{"formula": "Si substituting for C close to the interface of SiO2 with the polar 4H-SiC surfaces", "case": "5.8 Å into the 4H-SiC from interface 2, the C face, (000-1), of 4H-SiC against SiO2, at a site bonded to 4 Si", "xc": "HISS", "remark": "one site in one model; one charge is only metastable; the same calculation in HSE06 missed its lab check", "defect level (+2/+1) above EV of 4H-SiC [eV]": -0.24}